r2SCAN+rVV10 gives K2CeAg2Se4 (space group C2/m, monoclinic) an electron effective mass along b of 9.3 mₑ.
r2SCAN gives BaAg2ZrF8 (space group P2/m, monoclinic) an effective mass of electrons at an angle of 9° to the normal of the ab plane of 0.60 mₑ, an electron effective mass along b of 0.62 mₑ and an effective mass mn* for electrons 9° away from the a axis of 0.68 mₑ.
r2SCAN+rVV10 gives Y2ZrSe5 (space group Cmcm) a me* along a of 0.62 mₑ, an electron effective mass along b of 1.6 mₑ and an electron effective mass along the c axis of 2.1 mₑ.
r2SCAN+rVV10 gives C4H10ClF2N (space group P21/c) a conduction-band effective mass at 11° from the c axis of 0.91 mₑ, an electron effective mass along b of 1.0 mₑ and a me* (11° from a*) of 1.3 mₑ.
r2SCAN+rVV10 gives C12H36Cl2MoP4 (space group I-42m) an effective mass of electrons in the (001) plane of 7.7 mₑ and an electron effective mass along the c axis of 5.5 mₑ.
r2SCAN+U predicts that Al2VO(BO3)2 (space group R32, rhombohedral) has an effective mass of electrons in the (001) plane of 0.57 mₑ and an electron effective mass along the c axis of 0.50 mₑ.
r2SCAN gives La2ZnTiO6 (space group R-3) an effective mass of electrons in the (001) plane of 6.3 mₑ and an electron effective mass along the c axis of 5.3 mₑ.
r2SCAN+U+rVV10 gives MnTeCl6 (space group C2/m) an electron effective mass me* at 3° to [10−1] of 0.38 mₑ, an electron effective mass me* at 5° to [101] of 5.7 mₑ and an electron effective mass along b of 15 mₑ.
r2SCAN predicts that LiTlSeO4 (space group P63) has an effective mass of electrons in the (001) plane of 1.0 mₑ and an electron effective mass along the c axis of 0.92 mₑ.
r2SCAN+rVV10 predicts that Ba3U2VS9 (space group P-3m1) has an effective mass of electrons in the (001) plane of 3.7 mₑ.
r2SCAN gives NaDyP2S6 (space group P-1, triclinic) an electron effective mass me* at 6° to [01−1] of 0.68 mₑ, a me* (17° from a*) of 1.5 mₑ and an electron effective mass me* at 15° to [111] of 1.8 mₑ.
r2SCAN+rVV10 predicts that Ge3H (space group R-3m, rhombohedral) has an effective mass of electrons in the (001) plane of 0.075 mₑ and an electron effective mass along the c axis of 3.5 mₑ.